DFT results

| Formula | Case | Functional | Remark | Maximum Gibbs energy rise from the reactants or any minimum to a later transition state at 25 °C [kJ mol⁻¹] | log10 of the Eyring rate constant per bond (s⁻¹) at 25 °C and 1 M preassociated etchant |
|---|---|---|---|---|---|
| Si–N bond scission by N(CH$_{3}$)$_{4}$⁺/OH⁻ in water for the Si(NH$_{2}$)(OH)$_{2}$-NHSiH$_{3}$ cluster model of silicon nitride | 3 more waters included explicitly, 1 mol dm⁻³ etchant with its components already associated, proceeds associatively | ωB97M-V/C-PCM//B3LYP-D4 | this method missed its lab check; probably overstates the barrier, as another protonated group would leave first; ωB97M-V's Si-N barriers are far below those from measured etch rates | 67.1 | 1.0 |
| the aqueous cleavage of the Si-N bond of Si(NHSiH3)(NH2)2-NH2 (a cluster model of silicon nitride) by HF with H3PO4 | 3 further explicit waters, etchant at 1 mol/L, its parts already together, associative path | PBE0-D3(BJ)/SMD//B3LYP-D4 | this method missed its lab check; ωB97M-V's Si-N barriers are far below those from measured etch rates | 82.5 | -1.7 |